Calculated properties

PET-OMat-S (machine-learned potential) run on Nb1 S8 W3 [R-3m] (remark: doubtful: it includes the strain energy of another functional's geometry) finished: ΔE_mix vs. R-3m NbS2 and R-3m WS2 = -3.253 meV atom⁻¹